First-principles data

With an optimally tuned hybrid (PBE-based), we obtain for TlSnPS4 (space group Pna21, No. 33) a tuned share of exact exchange at short range of 26.4 % and a spread of the Wannier function that it's tuned on of 5.19 Å².
With HSE06 with spin-orbit coupling, we obtain for NaTlS3 (space group Cm, No. 8) a theoretical band gap of 1.7 eV.